Within r2SCAN, K2PtS2 [No. 36] is found to have a direction-averaged optical dielectric constant of 4.848 and an isotropically averaged refractive index n(λ → ∞) of 2.202. Within GAM, Na2Li3InO4 [No. 5] is found to have a direction-averaged optical dielectric constant of 3.461 and an isotropically averaged refractive index n(λ → ∞) of 1.860. Ba2CuAgO3 [No. 8] was studied in PBEsol, where its direction-averaged optical dielectric constant equals 4.702 and its isotropically averaged refractive index n(λ → ∞) equals 2.168. Li2CdI4 [No. 65] was studied in r2SCAN, where its direction-averaged optical dielectric constant equals 4.167 and its isotropically averaged refractive index n(λ → ∞) equals 2.041. Li2SnGeS4 [No. 8] was studied in PBEsol, where its direction-averaged optical dielectric constant equals 7.961 and its isotropically averaged refractive index n(λ → ∞) equals 2.821. LiIrSe2 [No. 166] ((11-20)-plane biaxial strain: +3%, cell clamped out of plane) was studied in r2SCAN (remark: doubtful), where its direction-averaged optical dielectric constant equals 11.00 and its isotropically averaged refractive index n(λ → ∞) equals 3.316. Within r2SCAN, LaAgF4 [P4/mmm] is found to have a direction-averaged optical dielectric constant of 2.612, an isotropically averaged refractive index n(λ → ∞) of 1.616 and an optical birefringence (extraordinary minus ordinary) of -0.018. ZnGa2SeSTe2 [No. 1] was studied in PBEsol (remark: doubtful), where its direction-averaged optical dielectric constant equals 9.190 and its isotropically averaged refractive index n(λ → ∞) equals 3.031. Within r2SCAN, CuTlGeS4 [No. 82] (remark: doubtful) is found to have a direction-averaged optical dielectric constant of 9.251 and an isotropically averaged refractive index n(λ → ∞) of 3.042. Within PBEsol, CdMg3S2Te2 [Pm] (-0.75% biaxial strain in the (001) plane) (remark: doubtful) is found to have a direction-averaged optical dielectric constant of 5.608 and an isotropically averaged refractive index n(λ → ∞) of 2.368. Within LDA, CaBi2O6 [No. 162] is found to have a direction-averaged optical dielectric constant of 4.604 and an isotropically averaged refractive index n(λ → ∞) of 2.146. Within r2SCAN+D4, BeNa2SiSe4 [I-4] is found to have a direction-averaged optical dielectric constant of 4.798, an isotropically averaged refractive index n(λ → ∞) of 2.190 and an optical birefringence (extraordinary minus ordinary) of -0.012. Mg2BeHgTe4 [No. 111] was studied in LDA (remark: doubtful), where its direction-averaged optical dielectric constant equals 8.248 and its isotropically averaged refractive index n(λ → ∞) equals 2.872. Within r2SCAN, HP-Bi2O3 [P31c] (+1.6% biaxial strain in the (0001) plane) is found to have a direction-averaged optical dielectric constant of 6.160, an isotropically averaged refractive index n(λ → ∞) of 2.482 and an optical birefringence (extraordinary minus ordinary) of 0.053. Experimentally, unstrained Bi2O3 (P21/c) has a refractive index of 2.45 (at 589 nm). Within AM05, KLiPdCl6 [No. 149] is found to have a direction-averaged optical dielectric constant of 3.520 and an isotropically averaged refractive index n(λ → ∞) of 1.876. Cs2CoS2F [P-3m1] (+1.5% uniaxial strain along [0001]) was studied in PBEsol (remark: doubtful), where its direction-averaged optical dielectric constant equals 9.312 and its isotropically averaged refractive index n(λ → ∞) equals 3.052.